cubic Ta₃Ru in Fm3̄m; PET-OMAD-S (machine-learned potential); volume per atom 16.4 Å³ per atom
monoclinic YAlPAs in Cc; TM; volume per atom 21.6 Å³ per atom
monoclinic GeSi₄C in Cm; PET-OMAD-S (machine-learned potential); volume per atom 16.9 Å³ per atom
trigonal RbAgPtF₆ in P312; LDA; volume per atom 17.4 Å³ per atom
rhombohedral C₅N₄ in R3c, under 1 GPa pressure; HSE06+D3; volume per atom 13.6 Å³ per atom
monoclinic Nb₄PdIn in P2/m; WC; volume per atom 17.6 Å³ per atom
Al2PSb in R3m, at 2 GPa; r2SCAN; volume per atom 24.1 Å³ per atom
monoclinic Be₂Si₂Bi₃Sb in C2; r2SCAN; volume per atom 26.5 Å³ per atom
tetragonal MgAg₂SiS₄ in I4̄2m, under 2 GPa pressure; SCAN+rVV10; volume per atom 20.7 Å³ per atom
orthorhombic Cd₂Al in Cmmm; HSE06; volume per atom 20.7 Å³ per atom
LiFe2IO6 in R3; PBEsol; volume per atom 11.1 Å³ per atom
ZrMoGe2Sb2 in P4mm; r2SCAN; volume per atom 19.5 Å³ per atom